First-principles data

[r2SCAN+rVV10] ordered CaAs0.5P0.5 in R3m, #160: ab-plane effective electron mass = 0.95 m_e, effective electron mass in the c direction = 0.10 m_e
[r²SCAN] Li3In(PO4)2 in C2/m, #12: electron effective mass m_e* along the b direction = 0.45 m_e, electron m* at 11° relative to [101] = 0.67 m_e, conduction-band effective mass at 26° from the c axis = 0.83 m_e
[r2SCAN+rVV10] RbCaZnBr5 in C2/c, #15: electron effective mass m_e* along the b direction = 0.40 m_e, [101]-direction electron mass = 0.40 m_e, electron m* at 3° relative to [10−1] = 0.46 m_e
[r2SCAN+rVV10] C8H10Br2N6O2Zn in P-1, #2: effective electron mass along a direction 2° from [010] = 4.8 m_e, effective electron mass at 9° to the a direction = 18 m_e